{"formula": "a-SiO2 (1.4 free OH nm⁻²)", "case": "etch step (*O)3Si(OH) + HF(g) + HF(g) → (*O)2SiF(OH) + *OH + HF(g) (HF breaking the Si-O back bond, with a second HF as the proton's relay), reacting Si initially has O nearest neighbors at 1.62, 1.64, 1.64 and 1.66 Å and loses its bond to the one at 1.66 Å, 1.45 nm² cell", "xc": "RPBE//r2SCAN+rVV10", "remark": "r2SCAN+rVV10 missed its lab check on barriers; a higher saddle may lie on the way; one patch of a glass that a learned potential made; one site of one small amorphous model; other bonds change too; the surface is metastable, as it has a lower form", "energy barrier from the adsorbed reactants to the transition state [eV]": 1.36, "transition-state energy relative to the separated reactants [eV]": 0.92, "activation energy of the reverse reaction starting from the adsorbed products [eV]": 2.83}
{"formula": "H-terminated Si(111) with one H per top-layer Si atom", "case": "etch step (*Si)SiCl3 + HF(g) → *SiH + SiCl3F(g) (HF breaking the last Si-Si back bond), lateral cell area of 1.15 nm²", "xc": "rev-vdW-DF2//r2SCAN+rVV10", "remark": "r2SCAN+rVV10 missed its lab check on barriers", "intrinsic activation energy (relative to the adsorbed reactant) [eV]": 1.78, "transition-state energy relative to the separated reactants [eV]": 1.59, "activation energy of the reverse reaction, measured from the adsorbed products [eV]": 2.61}